Ga4 In1 Mg1 S8 (F-43m, #216), uniaxial strain ε = -3% along [111] by PBEsol+D3(BJ) => density of states within about 0.4 eV of the Fermi level 0.179 states/eV per atom
N3 P1 Zr4 (Pm-3m, #221) by DFT (LDA) => density of states within about 0.4 eV of the Fermi level 0.361 states/eV per atom, shear modulus (Hill average) 138.8 GPa, Young's modulus (Hill average) 346.0 GPa, highest zone-centre vibration of the computed cell 548.3 cm⁻¹, energy of mixing from ZrP and ZrN in the Fm-3m structure 347.2 meV/atom, Poisson's ratio (Hill average) 0.247
Cu5 Sn1 (P2/m, #10) by TASK => density of states within about 0.4 eV of the Fermi level 0.249 states/eV per atom
Mo3 S7 Sn1 Te1 (P3m1, #156) by DFT-PBEsol => density of states within about 0.4 eV of the Fermi level 0.102 states/eV per atom
Al2 Ta1 (P4/mmm, #123) by DFT-PBEsol => density of states within about 0.4 eV of the Fermi level 0.644 states/eV per atom, Drude plasma energy (mean over directions) 3.857 eV, Drude plasma energy (in the basal plane) 2.528 eV, Drude plasma energy (along c) 5.643 eV, resistivity times mean free path, ρλ (mean over directions) 15.63 10⁻¹⁶ Ω m², resistivity times mean free path, ρλ (in the basal plane) 32.16 10⁻¹⁶ Ω m²
Co3 Si1 (Pm-3m, #221) by DFT-r2SCAN => density of states within about 0.4 eV of the Fermi level 0.873 states/eV per atom, spin polarisation near the Fermi level -50.33 %, highest zone-centre vibration of the computed cell 351.7 cm⁻¹, largest spin moment on one atom 1.566 μB
As2 Cr1 Hf1 (P-3m1, #164), +2% biaxial strain parallel to (0001), zero out-of-plane strain by DFT-r2SCAN => density of states within about 0.4 eV of the Fermi level 0.455 states/eV per atom, highest zone-centre vibration of the computed cell 231.9 cm⁻¹, largest spin moment on one atom 3.262 μB, energy relative to the unstrained cell 10.43 meV/atom, mean in-plane stress, positive in tension 4.327 GPa
Ba3 Sr3 Zn2 (Immm, #71) by BEEF-vdW => density of states within about 0.4 eV of the Fermi level 1.161 states/eV per atom, energy of mixing from Sr3Zn and Ba3Zn in the P4/mmm structure -1.092 meV/atom
Sr6Ag3AlSn2 (C2) by DFT-PBEsol => density of states within about 0.4 eV of the Fermi level 0.704 states/eV per atom
Al1 Ga1 In1 P4 Sb1 (Pm, #6) by DFT-r2SCAN => density of states within about 0.4 eV of the Fermi level 0.123 states/eV per atom, highest zone-centre vibration of the computed cell 409.5 cm⁻¹
Bi1 In1 S2 (C2/m, #12), under 2 GPa by DFT-r2SCAN => density of states within about 0.4 eV of the Fermi level 0.128 states/eV per atom, highest zone-centre vibration of the computed cell 342.4 cm⁻¹
Hf2SnPtSe8 (P2/m), +2.4% uniaxial strain along [100], other dimensions held by rVV10 => density of states within about 0.4 eV of the Fermi level 0.288 states/eV per atom, energy relative to the unstrained cell 3.825 meV/atom, uniaxial stress, positive in tension 2.016 GPa
Au1 Sb2 (Pnnm, #58) by MS-B86bl => density of states within about 0.4 eV of the Fermi level 0.408 states/eV per atom
Co1 Mn2 Ni1 (I-4m2, #119) by DFT-r2SCAN (remark: doubtful: it relaxed to a cell whose proportions differ from the given one's by over 8%) => density of states within about 0.4 eV of the Fermi level 0.774 states/eV per atom, spin polarisation near the Fermi level -42.36 %, largest spin moment on one atom 3.666 μB
Pt1 Zn1 Zr1 (P-62m, #189) by DFT-HSE06 => density of states within about 0.4 eV of the Fermi level 0.513 states/eV per atom
Hf1 N2 Ti1 (R-3m, #166) by DFT-HSE06 => density of states within about 0.4 eV of the Fermi level 0.316 states/eV per atom